Simulation summary

Task: estimate the optB88-vdW//rev-vdW-DF2 result for the reaction (CH3)2NNH2* → N(CH3)2* + NH2* on Mo(110) precovered with 1.7 C6H6 per nm² (1.75 nm² cell) (remark: the same calculation in rev-vdW-DF2 missed its lab check on clean surfaces' barriers; any barrier to entering the layer is left out).
Answer: transition-state energy relative to the gas-phase reactant -1.23 eV

Task: estimate the r²SCAN result for a freestanding 1.19 nm (110) film of zirconium disilicide (ZrSi2) (#63) (20 atomic planes, both surfaces truncated at the Si plane 0.37 Å above the next Si plane, current in the [1-10] direction at 300 K) (remark: not checked against measurements).
Answer: width-normalized ballistic conductance 3.47 G₀/nm, area-normalized ballistic conductance 0.225 ×10¹⁵ S/m², conductance per unit cross section relative to bulk in the ballistic limit 0.996 and (σ/τ)/(σ/τ)_bulk at equal constant τ 0.644

Task: estimate the PBEsol on HSE06 geometries result for zinc on the yttrium site (Zn_Y) in cubic yttrium oxide (#206) (charge +1, spin 1, on the Y site with 6 O at a mean 2.28 Å, about C2 symmetry, nucleus: Y with 6 O at 2.24 to 2.33 Å, 2.26 Å from the atom with the most spin, mean of 2 alike) (remark: a lower, rearranged state exists; the isotropic part lacks core polarization).
Answer: ⁸⁹Y Fermi contact coupling a_iso 3.53 MHz and ⁸⁹Y dipolar hyperfine coupling constant T (A∥ = A_iso + 2T) 0.09 MHz

Q: What does r²SCAN give for a scandium–chlorine defect pair (Sc_Si–Cl_C) in 4H-silicon carbide (most stable geometry for each charge state) (remark: not checked against measurements)?
A: The charge-state +1 relaxation volume, Fermi level pinned to the valence band edge is 20.0 Å3, the relaxation volume ΔV_rel of the +1 charge state, Fermi energy at the conduction band edge is 20.4 Å3, the strain derivative of the defect formation energy, dE_f/dε, for biaxial tension in the (001) plane, q = +1, E_F at the VBM is -716 meV/%, the lowest slope of formation energy vs. tensile strain among defect orientations, uniaxial stress along [100], charge +1, Fermi level at the valence band maximum is -291 meV/% and the formation energy change per unit tensile strain under [100] uniaxial stress, highest value over orientations, q = +1, E_F at the valence band maximum is -278 meV/%.

Q: What does HSE06-D3(BJ)//r²SCAN+rVV10 give for the reaction P(SiH3)3(g) → P(SiH3)2* + SiH3* (dissociative adsorption; P(SiH3)2 goes to the Si adatom and SiH3 to the Si rest atom) at an adatom and the nearest rest atom (bare Si and bare Si) on clean Si(111)-2×2 adatom surface (1.54 nm² supercell) (remark: r2SCAN+rVV10 missed its lab check on barriers; a spin crossing wasn't calculated)?
A: The apparent activation energy (TS relative to the separated reactants) is -1.31 eV and the activation energy of the reverse reaction is 1.53 eV.

Task: estimate the r²SCAN result for t-phase HfO2 (space group P42/nmc) with 9.38 cation% La and 9.38 cation% V (zero stress, one Hf26La3V3O64 special quasirandom structure (SQS)) (remark: not checked against measurements; the tetragonal cell is distorted, and is tetragonal only on average).
Answer: shortest cell edge in the pseudocubic setting 5.122 Å, second-longest pseudocubic lattice parameter 5.144 Å and long-axis lattice parameter of the pseudocubic cell 5.235 Å

Task: estimate the LAK on r²SCAN geometries result for an O atom (neighbours Ga at 1.89 Å (which has 3 O), Ga at 1.98 Å (5 O), Ga at 2.06 Å (5 O); 3.02 Å from the defect) at an O vacancy (charge 0; the missing O was bonded to 3 Ga and 1 Zn; nearest metals Ga at 1.4 Å, Ga at 1.8 Å, Zn at 2.6 Å, Ga at 2.8 Å and Ga at 3.5 Å) in a-Ga-Zn-O (cation ratio Ga:Zn = 5:1) (remark: such values missed their lab check; a learned potential made the glass; includes a lasting rearrangement of the glass; the sign means little, as η is near 1).
Answer: ¹⁷O NMR quadrupolar coupling parameter C_Q 3.78 MHz and asymmetry parameter of the nuclear quadrupole interaction 0.99

Q: What does PW6B95-D3(BJ)//ωB97X-D3(BJ) give for the reactant complex of the gas-phase oxidative addition CoCl2 + SiH2Cl2 → Co(SiH2Cl)Cl3 (quartet) (remark: not checked against measurements)?
A: The H_rel (298 K, separated reactants as zero) is -38.9 kJ/mol.

Task: estimate the r²SCAN+rVV10 result for the reaction CaCl2(py)2* + 2 H* (on O) → Ca vacancy holding 2 H + CaCl2(py)2(g) (py = pyridine) at a top Ca atom (originally bonded to 5 O) on clean CaO(100) surface (1.37 nm² supercell) (remark: not checked against measurements; a state may be metastable; crowded by its periodic images).
Answer: energy cost of releasing the etch product from the surface into the gas phase 3.17 eV

Task: estimate the DD-RSH-CAM result for chlorine at an interstitial site (Cl_i) in magnesium zinc selenide (MgZnSe2) (#115) (ordered alloy) (remark: the guest may have taken a host atom's site).
Answer: minimum Cl–Mg interatomic distance in charge state +2 2.41 Å and minimum Cl–Mg interatomic distance in charge state +1 2.46 Å

Task: estimate the ωB97M-V without VV10//ωB97X-D3(BJ) result for gaseous TaCl4(NiPr2) (name: tetrachloro(diisopropylamido)tantalum).
Answer: electric dipole moment 5.39 D

Q: What does r²SCAN molecular dynamics give for one impact of a neutral 50 eV Ar atom on bare Ge(100)-p(2×2) surface with asymmetric dimers (incidence 0° from the normal, target 0.1 Å from the centre of the widest open gap between the top atoms, straight path 1.88 Å from Ge located 1.6 Å below the top and 0.26 Å from Ge located 3.0 Å below the top, T_slab = 0 K) (remark: not checked against measurements; not converged with the k-mesh; one trajectory, not a mean)?
A: The number of ruptured slab bonds left unhealed between the remaining atoms after relaxation is 0.00.

Task: estimate the DD-PBE0 on r²SCAN geometries result for an additional cobalt atom in the amorphous MgSiO3 matrix (charge state 0, averaged over the lowest-energy site in each cell) (remark: not checked against measurements; a learned potential made the glass; the glass settled further in some cells; this method may prefer other sites).
Answer: incorporation energy relative to an isolated Co atom -0.22 eV

Q: What does TASK on r²SCAN geometries give for MgZnO2 in space group Pmc2₁ with 3.12% Ga substitution on the Zn sublattice, 6.6×10²⁰ cm⁻³ (long-range-ordered alloy, regularly spaced neutral dopants, constrained to the pristine r2SCAN cell, no SO coupling) (remark: the same calculation in HSE06 missed its lab check)?
A: The computed doping-induced change in the separation of the host-like conduction and valence band edges is -0.098 eV.

Task: estimate the HSE06 on r²SCAN geometries result for a Ga atom (bonded to 4 O; 3.80 Å from the defect) at an O vacancy with one H 3.4 Å away (charge +1; as H on metal; the missing O was bonded to 2 Ga and 1 Zn; the metals nearest to the vacant site are Ga at 1.7 Å, Ga at 2.0 Å, Zn at 2.1 Å, Ga at 3.3 Å and Zn at 3.4 Å) in a-Ga-Zn-O (cation ratio Ga:Zn = 2:1) (remark: such values missed their lab check; a learned potential made the glass).
Answer: ⁷¹Ga C_Q 22.3 MHz

Task: estimate the PBE0-D3(BJ)/SMD//B3LYP-D4 result for the oxidation of the Si–Ge bond in the SiGe cluster model Si(GeH3)(OH)2-GeH3 by HO2⁻ in water (etchant conc. 1 M, multistep oxidation, 0 extra explicit H2O) (remark: this method missed its lab check; the change with temperature is unreliable; with so few waters the barrier may be far off; ωB97M-V's barriers for Ge and SiGe are far above those from measured etch rates).
Answer: log10 of the reaction rate per bond in 1/s from the Eyring equation at 80 °C with 1 M etchant 6.9